Calculated properties

ordered Cd0.75Hg0.25Te [Amm2]; HSE06; mixing enthalpy with respect to P42/mnm CdTe and P42/mnm HgTe 0.213 meV atom⁻¹
ordered Cd0.5Hg0.5Te [Pmn21]; r2SCANh; mixing enthalpy with respect to P42/mnm CdTe and P42/mnm HgTe 0.749 meV atom⁻¹